Simulation summary

orthorhombic Al$_{3}$As$_{2}$Sb (space group Imm2, No. 44), -1% biaxial strain in the (001) plane; PBEsol (remark: without LO-TO splitting); top optical phonon 355 cm-1
rhombohedral silver chromium diselenide (space group R3m, No. 160), -0.5% biaxial strain in the (0001) plane; PBE; strain normal to the (0001) plane 0.408 %
monoclinic GeSi$_{2}$O$_{6}$ (space group C2, No. 5), -0.8% uniaxial strain along [001]; PBE0; computed smallest direct gap 7.420 eV
monoclinic Bi$_{2}$FeAlO$_{6}$ (space group C2/m, No. 12); SCAN (remark: doubtful); largest spin moment on one atom 2.342 μB
rhombohedral InAlO$_{3}$ (space group R3, No. 146), +1.5% biaxial strain in the (0001) plane; MACE-MPA-0 (machine-learned potential); volume 11 Å³/atom
rhombohedral TiVC$_{2}$ (space group R$\bar{3}$m, No. 166), -3% biaxial strain in the (11-20) plane; PET-OMAD-S (machine-learned potential); energy relative to the unstrained cell 29.99 meV/atom; mean in-plane stress, positive in tension -18.66 GPa
orthorhombic Mg$_{10}$TlAs (space group Amm2, No. 38), on the lattice of Mg10AlAs; PBEsol; density of states within about 0.4 eV of the Fermi level 0.386 states/eV per atom
monoclinic HfZr$_{2}$TiSi$_{4}$ (space group Pm, No. 6), +2.4% biaxial strain in the (100) plane; MACE-MPA-0 (machine-learned potential); volume 17 Å³/atom
rhombohedral ZrSi$_{5}$C$_{4}$Ge$_{2}$ (space group R3, No. 146); MACE-MPA-0 (machine-learned potential) (remark: without LO-TO splitting); top optical phonon 606 cm-1
trigonal Al$_{3}$P$_{2}$As (space group P3m1, No. 156), +1.5% uniaxial strain along [0001]; GFN1-xTB (tight binding); energy relative to the unstrained cell 1.697 meV/atom; uniaxial stress, positive in tension 1.684 GPa
Hf3ZrO8 (space group Amm2), on the lattice of Hf3TiO8; PBE; computed smallest direct gap 4.545 eV
In3AlSbP3 (space group Pmm2); PBE; energy of formation -0.2 eV/atom